Simulation summary

r²SCAN run on Tb3Cu3Sb4 (I-43d), (100) surface, ending in half a plane of Tb2Cu2 over 2 Sb, from the bulk band edges (remark: 4f levels left out) finished: conduction band minimum below the vacuum level = 3.6 eV
HSE06 run on Sr2GdSbO6 (P21/c), (10-1) face, terminated by O over O and O, from the bulk band edges finished: conduction band minimum below the vacuum level = 1.2 eV
r²SCAN run on BaZn3(BO3)2F2 (P-3), (0001) face, terminated by half a plane of Ba over F, from the bulk band edges finished: conduction band minimum below the vacuum level = 0.8 eV
r²SCAN+rVV10 run on BaCa2P2 (P-3m1), (10-11) face, terminated by Ca over P, from the bulk band edges finished: conduction band minimum below the vacuum level = 1.7 eV
r²SCAN run on Ag2CuAsO4 (P1), (112) face, terminated by half a plane of O over Ag2As, from the bulk band edges finished: conduction band minimum below the vacuum level = 4.9 eV
HSE06 run on Ag2Ga2TeSe3 (C2), (110) face, terminated by Te over Ga, from the bulk band edges finished: conduction band minimum below the vacuum level = 4.3 eV
HSE06 run on marcasite-type RuAs2, (010) face, terminated by As over Ru, from the bulk band edges finished: conduction band minimum below the vacuum level = 4.9 eV
r²SCAN run on BaNb2O6 (Pbam), (010) face, terminated by half a plane of Ba over O, from the bulk band edges finished: conduction band minimum below the vacuum level = 2.7 eV
r²SCAN run on LuBiO3 (C2/c), (11-1) face, terminated by O over BiO2, from the bulk band edges finished: conduction band minimum below the vacuum level = 3.3 eV
r²SCAN+rVV10 run on Cu2InAlTe4 (I-4), (001) face, terminated by half a plane of CuIn over 2 Te, from the bulk band edges finished: conduction band minimum below the vacuum level = 3.6 eV
r²SCAN+rVV10 run on HgTe (P3221), (10-12) face, terminated by Te over Hg3Te, from the bulk band edges finished: conduction band minimum below the vacuum level = 4.3 eV [lab value: HgTe (F-43m): electron affinity 5.5 eV]
r²SCAN run on SrSc2O4 (Pnma), (100) surface, ending in Sr over O, from the bulk band edges finished: conduction band minimum below the vacuum level = 0.2 eV